compound	space group	case	theory	remark	result
Hf2Zr2TiN5	I4mm	-	PET-OMat-S (machine-learned potential)	-	wavenumber of the lowest-lying optical phonon at the Brillouin zone centre (negative if imaginary) 94.84 1/cm
B2 YIn	Pm-3m	Zr substituting for Y, 1 in 16	MACE-MPA-0 (machine-learned potential)	-	substitution energy 0.90 eV
hexagonal La₅Si₃O	P6₃/mcm	B incorporated on the O sublattice, 1/4 substitution	r²SCAN	-	average DOS within approximately ±0.4 eV of the Fermi level 0.564 states/eV per atom
NbAu2	I4/mmm	(001) surface, 6.0 Å film	r²SCAN	-	electron work function 4.36 eV
NiRhF6	P312	-	HSE	-	magnetic moment per atom 0.38 μB per atom
4H-SnS₂	P6₃mc	Zn incorporated on the Sn sublattice, 1/8 substitution	rVV10	doubtful: the moment doesn't fit the electron count, so bands are partly filled on this k-mesh	total spin magnetic moment of the cell 1.562 μB; highest spin magnetic moment among all atomic sites 0.200 μB
trigonal CoNiCuAl₂	P3m1	neutral Cu vacancy, 30-atom cell, μi = μi(pure element)	DFT-LDA	doubtful: it includes the strain energy of another functional's geometry	formation energy E_f 1.94 eV
Pt2Se3Te	P3m1	neutral Se-on-Pt antisite (site 3 of 4), 36-atom cell, from the pure elements	rVV10	-	formation energy E_f 1.44 eV
monoclinic Mg₃MoN₄ (1 1 0)	C2/m	11.2 Å thin film	GGA-PBEsol	-	surface energy per unit area 1.87 J m⁻²
rhombohedral CuHfNS (11-20)	R-3m	5.4 Å thin film	HSE12	-	computed bandgap energy 1.71 eV
Al2Si2S3O3	P1	-	r2SCAN+D4	-	formation energy from the elements -1.86 eV/atom
tetragonal Sr₂Rh₄InAs₃	P-4m2	neutral Rh vacancy (site 1 of 3), 30-atom cell, μi = μi(pure element)	vdW-DF	doubtful: it includes the strain energy of another functional's geometry	formation energy E_f 0.51 eV
monoclinic SrWO₄	C2/c	Co incorporated on the W sublattice, 1/4 substitution	HSE	-	computed maximum bandgap in the neighbourhood of the Fermi energy 2.177 eV; computed energy gap between occupied and unoccupied states 2.177 eV; total spin magnetic moment of the cell 3 μB; highest spin magnetic moment among all atomic sites 1.849 μB
monoclinic PdIn (1 0 0)	C2/m	12.2 Å thin film	HSE	-	electron work function 4.22 eV
M-type LuTaO₄	-	P incorporated on the O sublattice (3-fold site), 1/16 substitution	DFT-LDA	doubtful	computed maximum bandgap in the neighbourhood of the Fermi energy 1.492 eV
monoclinic Hf₃TiBr₁₀I₂	Cm	-	rVV10	doubtful	average volume per atom 31.4 Å³ per atom